Simulation summary

Crystal  Space group  Case  Theory  CBM depth below vacuum [eV]
KP (potassium monophosphide)  P212121  (100)-oriented surface, 15.0 Å thin film  r2SCAN meta-GGA  2.40